Calculated properties

otherwise clean GaAs(110) surface, reaction PH3(g) + CH3* → PH2* + CH4(g) (exchange with a surface group; the molecule's H atom bonds to the surface group's C atom, and the rest of the molecule stays on the surface) at a surface Ga atom, H on an adjacent As, 1.35 nm² surface cell | r²SCAN+rVV10 (remark: not checked against measurements) | ΔE_ads before reaction (negative if bound): -0.90 eV | reaction energy after desorption of the gaseous product, relative to the separated reactants: -0.71 eV | ΔE_rxn from the separated reactants to the adsorbed products, prior to desorption: -0.94 eV | ΔE_des of the gaseous product: 0.23 eV
a-InGaZnO (In:Ga:Zn = 1:1:4), Zn atom (bonded to 4 O; 2.63 Å from the defect) at interstitial H (charge -1; as H on metal; nearest metals Zn at 1.7 Å, Zn at 1.8 Å, Zn at 2.4 Å, Zn at 2.6 Å and Zn at 2.6 Å) | LAK on r²SCAN geometries (remark: such values missed their lab check; a learned potential made the glass; usually not the lowest form at this charge) | ⁶⁷Zn quadrupolar coupling constant C_Q: -15.2 MHz
amorphous oxide of In and Ga in the atomic ratio 1:2, Ga atom (bonded to 5 O at 1.84 to 2.10 Å), undefected host, quenched structure no. 1 | r²SCAN with semicore states (remark: such values missed their lab check; a learned potential made the glass) | ⁷¹Ga quadrupolar coupling constant C_Q: -15.2 MHz
monoclinic HfO2 (P21/c), Sn on Hf's site next to a vacancy of O, in its lowest form at each charge | DD-r²SCAN (remark: not checked against measurements) | lowest principal value of the elastic dipole tensor for q = +2, E_F = E_VBM (positive = expansive): -6.7 eV | intermediate principal double-force moment of the defect (elastic dipole, positive = expansive), charge +2, Fermi level at the top of the valence band: 1.1 eV | P_max(q = +2, E_F = E_VBM), largest eigenvalue of the elastic dipole tensor (positive = expansion): 4.0 eV
gaseous As(NH2)3, name: triaminoarsine | ωB97X-D3(BJ) | smallest arsenic–nitrogen internuclear separation (central atom to ligand): 1.840 Å | center-to-ligand d_max(As–N): 1.854 Å | smallest N–As–N bond angle: 91 deg | largest N–As–N bond angle: 108 deg
single interstitial Sb atom in a-Si₂N₂O, in the +3 charge state, mean over the most stable site of each cell | DFT-r2SCAN (remark: this method missed its lab check; a learned potential made the glass; the guest binds to a flaw of the glass in some cells) | shortest Sb–X distance (X = any atom): 1.99 Å
a-Si₃N₄ with 4.3 NH₂ sites and 4.3 NH sites per nm² of surface, surface N atom (bonded to 3 Si; 3.6 Å below the adsorbate-free surface's top heavy atom) beside intact adsorbed Sn(NMe2)4, adsorbate coverage of 0.86 per nm² | r²SCAN on r²SCAN+rVV10 geometries (remark: one small patch, and a learned potential made the glass; the surface is metastable, as it has a lower form; partly dissociated, with a bond stretched by over 18%; a bond of the surface opens) | Bader atomic charge q(N) in the electronic ground state: -2.29 e | Q_Bader of N (final state, incl. core-hole charge): -1.72 e
gaseous Mo(NCMe)2, name: bis(acetonitrile)molybdenum | ωB97X-D3(BJ) | vibrational zero-point energy: 2.544 eV